DFT results

1. AuAgRbKCs₂P₂ in P1, no. 1: GGA-PBEsol (remark: doubtful) relative permittivity εr (electronic contribution, averaged over directions) 7.170, static refractive index n(0) averaged over directions 2.678